formula	symmetry	system	theory	remark	lowest optical-branch frequency at the BZ center (negative for an imaginary mode) [cm^-1]
Zn₄Cd₄Se₇Te	#156	-	Stillinger-Weber (force field)	-	23.12
t-selenium	-	uniaxially strained by +4.5% along [112̄0]	LDA	doubtful: it relaxed to a cell whose proportions differ from the given one's by over 8%	130.7